## Ag2MgAsSe4 [I-4]
r2SCAN+rVV10 results
resistivity × MFP, worst axis: 128 ×10⁻¹⁶ Ω m²